Calculated properties

r²SCAN gives Ag2PdSnF8 (P-1) a lattice constant a of 4.819 Å, a lattice constant b of 5.245 Å, a lattice constant c of 7.209 Å, a density of 5.443 g/cm³, a mean distance to the nearest neighbour of 2.039 Å and a shortest distance between two atoms of 1.956 Å.